MgBe2(PO4)2 (C2/c) by DFT-r2SCAN => magnetic moment per atom 0.00 μ_B/atom
As12Cd12SnSr5 (P-31m) by r2SCAN+rVV10 => magnetic moment per atom 0.00 μ_B/atom
Br2Ca2ClFILi (P-1) by r2SCAN+rVV10 => compression modulus 17 GPa
Be13Se15 (Cm) by r2SCAN+rVV10 => percentage of total facet area from the dominant form in the equilibrium morphology 60 %